| Compound | System | Method | Highest harmonic frequency [cm⁻¹] |
|---|---|---|---|
| [HfF<sub>3</sub>(OH)<sub>2</sub>(H<sub>2</sub>O)]- (solvent: water) | octahedrally coordinated, singlet spin state | B3LYP-D4/C-PCM with no outer waters | 3846 |
| [SnCl(OH)<sub>3</sub>(H<sub>2</sub>O)<sub>2</sub>](aq) | singlet state, distorted octahedral geometry | B3LYP-D4/C-PCM with no outer waters | 3803 |
| aqueous [Cu(C6H5O)(H2O)5]⁺ | octahedral, doublet, ligand bound by 1 phenolic O; ligand, in any protonation state: phenolate | B3LYP-D4/C-PCM with no outer waters | 3836 |
| [Zn(C<sub>2</sub>H<sub>4</sub>NO<sub>2</sub>)(H<sub>2</sub>O)<sub>4</sub>]+ in water | octahedral, singlet, ligand bound by 1 amine N and 1 carboxyl O; ligand, in any protonation state: glycinate | B3LYP-D4/C-PCM with no outer waters | 3832 |
| [Zn(C<sub>2</sub>H<sub>3</sub>O<sub>2</sub>)(H<sub>2</sub>O)<sub>5</sub>]+ in water | octahedral, singlet, ligand bound by 1 carboxyl O; ligand, in any protonation state: acetate | B3LYP-D4/C-PCM with no outer waters | 3828 |
| aqueous [Ni(H2O)6]³⁺ | octahedral, doublet | B3LYP-D4/C-PCM with no outer waters | 3789 |
| aqueous-phase [Cr(C<sub>2</sub>H<sub>3</sub>N<sub>3</sub>)(H<sub>2</sub>O)<sub>5</sub>]3+ | octahedral, quartet, ligand bound by 1 ring N, protonated at ring N; ligand, in any protonation state: 1,2,4-triazole | B3LYP-D4/C-PCM with no outer waters | 3788 |
| [Co(CO<sub>3</sub>)(H<sub>2</sub>O)<sub>4</sub>](aq) | distorted octahedral, quartet, ligand bound by 2 O; ligand, in any protonation state: carbonate | B3LYP-D4/C-PCM with no outer waters | 3830 |